First-principles data

| Crystal | System | Theory | Remark | Result |
|---|---|---|---|---|
| methylated amorphous SiO2 as a model for SiOCH, with 2.8 Si–CH3 nm⁻² and 1.4 OH nm⁻² | reaction O-H* + HfCp(OMe)3 → O-Hf(OMe)3* + CpH (HfCp(OMe)3 = (cyclopentadienyl)trimethoxohafnium), supercell area 1.45 nm², p_gas = 10 Pa | transition-state theory on rev-vdW-DF2//r2SCAN+rVV10 | this method missed its lab check on sticking probabilities; one patch of a glass that a learned potential made; the slab may have a lower form; with estimated vibrations | common logarithm of the net per-site reaction rate in s⁻¹ at 150 °C, competition from other reactions ignored -4.1; common logarithm of the net per-site reaction rate in s⁻¹ at 250 °C, competition from other reactions ignored -4.2; common logarithm of the net per-site reaction rate in s⁻¹ at 350 °C, competition from other reactions ignored -4.3; common logarithm of the net per-site reaction rate in s⁻¹ at 450 °C, competition from other reactions ignored -4.3 |
| amorphous Si3N4 with 4.3 NH2 and 4.3 NH per nm² | reaction [C5H7O2]* + Hf(NMe2)4 → NMe2* + [C5H7O2]Hf(NMe2)3 (Hf(NMe2)4 = tetrakis(dimethylamido)hafnium) at a full inhibitor layer of acetylacetone (enol) (bound by Hacac + NH2* → C5H7O2* + NH3; 3.4 per nm²), 1.16 nm² cell, gas at 10 Pa | transition-state theory on HSE06-D3(BJ)//r2SCAN+rVV10 | not checked against measurements; from a constrained structure, not a true saddle; its edge-sharing tetrahedra may be unusually reactive; one patch of a glass that a learned potential made; other bonds change too; the final products' energy is unknown; the slab has a lower form; with estimated vibrations | common logarithm of the net per-site reaction rate in s⁻¹ at 150 °C, competition from other reactions ignored -66.7; common logarithm of the net per-site reaction rate in s⁻¹ at 250 °C, competition from other reactions ignored -55.2; common logarithm of the net per-site reaction rate in s⁻¹ at 350 °C, competition from other reactions ignored -47.4 |
| a-Al2O3 slab with 7.2 surface OH per nm² | reaction O-H* + MoO2Cl2 → O-MoO2Cl* + HCl at a full inhibitor layer of 1-octanethiol (bound by OctSH + OH* → C8H17S* + H2O; 4.5 per nm²), less one molecule per cell,, supercell area 1.11 nm², p_gas = 10 Pa | transition-state theory on r2SCAN+rVV10 | not checked against measurements; one patch of a glass that a learned potential made; the slab has a lower form; with estimated vibrations | common logarithm of the net per-site reaction rate in s⁻¹ at 250 °C, competition from other reactions ignored -0.5; common logarithm of the net per-site reaction rate in s⁻¹ at 400 °C, competition from other reactions ignored -0.5; common logarithm of the net per-site reaction rate in s⁻¹ at 550 °C, competition from other reactions ignored -0.4 |
| amorphous HfO2 with 6.7 OH per nm² | reaction O-H* + Hf(OtBu)4 → O-Hf(OtBu)3* + tBuOH (Hf(OtBu)4 = tetrakis(tert-butoxo)hafnium) at a full inhibitor layer of acetylacetone (enol) (bound by Hacac + OH* → C5H7O2* + H2O; 3.3 per nm²), less one molecule per cell,, 1.19 nm² cell, gas at 10 Pa | transition-state theory on r2SCAN+rVV10 | not checked against measurements; a surface atom is drawn up, over an unknown barrier; an unconfirmed saddle; crowded by its periodic images; one patch of a glass that a learned potential made; with estimated vibrations | common logarithm of the net per-site reaction rate in s⁻¹ at 150 °C, competition from other reactions ignored -21.0; common logarithm of the net per-site reaction rate in s⁻¹ at 250 °C, competition from other reactions ignored -18.5; common logarithm of the net per-site reaction rate in s⁻¹ at 350 °C, competition from other reactions ignored -16.9 |
| clean Ru(0001) | reaction [C5H7O2]* + MoCl5 → Cl* + [C5H7O2]MoCl4* at a full inhibitor layer of acetylacetone (enol) (bound by Hacac → C5H7O2* + ½ H2; 2.5 per nm²), supercell area 1.57 nm², p_gas = 10 Pa | transition-state theory on r2SCAN+rVV10 | not checked against measurements; from a constrained structure, not a true saddle; the adsorbed precursor is ionized, so this holds only at about one per cell; the product can fall back, so it assumes a further step that takes 1 s; the top may be a constrained point on the way into the layer; with estimated vibrations | common logarithm of the net per-site reaction rate in s⁻¹ at 250 °C, competition from other reactions ignored 4.1; common logarithm of the net per-site reaction rate in s⁻¹ at 400 °C, competition from other reactions ignored 4.1; common logarithm of the net per-site reaction rate in s⁻¹ at 550 °C, competition from other reactions ignored 3.3 |
| clean Mo(110) | reaction MoO2Cl2 → MoO2Cl* + Cl* at a full inhibitor layer of (dimethylamino)trimethylsilane (bound by SiMe3(NMe2) → SiC5H14N* + ½ H2; 2.0 per nm²), less one molecule per cell,, supercell area 1.54 nm², p_gas = 10 Pa | transition-state theory on optB88-vdW//r2SCAN+rVV10 | not checked against measurements; the product can fall back, so it assumes a further step that takes 1 s; with estimated vibrations | common logarithm of the net per-site reaction rate in s⁻¹ at 250 °C, competition from other reactions ignored -1.1; common logarithm of the net per-site reaction rate in s⁻¹ at 400 °C, competition from other reactions ignored -0.8; common logarithm of the net per-site reaction rate in s⁻¹ at 550 °C, competition from other reactions ignored -0.7 |
| clean (100) surface of TiN | reaction Ru(EtCp)(dmpd) → Ru(EtCp)* + dmpd* (Ru(EtCp)(dmpd) = (2,4-dimethylpentadienyl)(ethylcyclopentadienyl)ruthenium) at a full inhibitor layer of acetic acid (bound by AcOH → C2H3O2* + ½ H2; 5.6 per nm²), supercell area 1.78 nm², p_gas = 10 Pa | transition-state theory on optB88-vdW//r2SCAN+rVV10 | not checked against measurements; from a constrained structure, not a true saddle; its electronic state is in doubt; the final products' energy is unknown; with estimated vibrations | common logarithm of the net per-site reaction rate in s⁻¹ at 150 °C, competition from other reactions ignored -77.5; common logarithm of the net per-site reaction rate in s⁻¹ at 250 °C, competition from other reactions ignored -63.0; common logarithm of the net per-site reaction rate in s⁻¹ at 350 °C, competition from other reactions ignored -53.1 |
| clean Cu(111) | reaction AlMe3 → C3H8Al* + H* (by C-H scission; AlMe3 = trimethylaluminium) at a full inhibitor layer of butanethiol (bound by BuSH → C4H9S* + ½ H2; 6.1 per nm²), supercell area 1.48 nm², p_gas = 10 Pa | transition-state theory on r2SCAN+rVV10 | not checked against measurements; a structure isn't fully relaxed; from a constrained structure, not a true saddle; includes a rearrangement of the surface; the final products' energy is unknown; the inhibitors move aside, over an unknown barrier; with estimated vibrations | common logarithm of the net per-site reaction rate in s⁻¹ at 150 °C, competition from other reactions ignored -34.7; common logarithm of the net per-site reaction rate in s⁻¹ at 250 °C, competition from other reactions ignored -28.1; common logarithm of the net per-site reaction rate in s⁻¹ at 350 °C, competition from other reactions ignored -23.6 |
| clean W(110) | reaction C6H9* + H2O → hexyne + OH* at a full inhibitor layer of 3-hexyne (bound by hexyne → C6H9* + ½ H2; 3.4 per nm²), supercell area 1.48 nm², p_gas = 10 Pa | transition-state theory on rev-vdW-DF2//r2SCAN+rVV10 | r2SCAN+rVV10 missed its lab check on layers' densities and losses; the loss may only thin the layer | common logarithm of the net per-site reaction rate in s⁻¹ at 150 °C, competition from other reactions ignored -17.4; common logarithm of the net per-site reaction rate in s⁻¹ at 250 °C, competition from other reactions ignored -12.5; common logarithm of the net per-site reaction rate in s⁻¹ at 350 °C, competition from other reactions ignored -9.2; common logarithm of the net per-site reaction rate in s⁻¹ at 450 °C, competition from other reactions ignored -6.9 |